DFT results

Fm-3m Ca(100) on Fm-3m CaS(100) by r2SCAN+rVV10 (remark: this method failed a lab check: work of separation) → work of separation (WoS) 0.933 J m-2